## amorphous oxide of In and Ga in the atomic ratio 3:1, O atom (bonded to 3 In; 3.38 Å from the defect) at an O vacancy holding one H (charge -1; as H on metal; the missing O was bonded to 2 In and 2 Ga; nearest metals Ga at 1.8 Å, In at 2.3 Å, In at 2.6 Å, Ga at 3.4 Å and Ga at 3.5 Å)
r2SCAN results
remark: such values missed their lab check; a learned potential made the glass; the structure isn't a minimum in HSE06; it may ionize in a larger cell; metals trap two of the electrons, and in HSE06 such forms are almost never as stable as charge +1; includes a lasting rearrangement of the glass
nuclear quadrupole coupling constant C_Q of ¹⁷O: 4.49 MHz
asymmetry η<sub>Q</sub> of the quadrupole coupling tensor: 0.09

## TaN [P-6m2], S at an interstitial site, S takes a site of N and pushes that atom out, under 1 bar each of H2S and H2, if no compound forms
r2SCAN results
remark: not checked against measurements; the small cell strains the interstitial, raising its energy
base-10 logarithm of the solid solubility of sulfur at 100 °C in atoms per matrix atom: -96.6
base-10 logarithm of the solid solubility of sulfur at 400 °C in atoms per matrix atom: -54.7
base-10 logarithm of the solid solubility of sulfur at 800 °C in atoms per matrix atom: -35.2

## low-cristobalite SiO<sub>2</sub>(101) (single-silanol coverage: 4.9 nm⁻²), band of the antisymmetric C-H stretch of CH3 bonded to Si (4 modes per cell) at the reacting site after the step O-H* + SiMe3(OEt) → O-SiMe2(OEt)* + CH4, 1.6 nm² cell
r2SCAN+rVV10 results
remark: not checked against measurements; the product may have lower forms
infrared band strength per cell for out-of-plane polarisation: 5.8 km/mol

## cyclo[CCHCH<sub>2</sub>CH<sub>2</sub>CHCHCH<sub>2</sub>CH] surface species on platinum (111)
optB88-vdW//rev-vdW-DF2 results
remark: the same calculation in rev-vdW-DF2 missed its lab check
formation energy with CH<sub>4</sub>(g) and H<sub>2</sub>(g) as reference states: 6.72 eV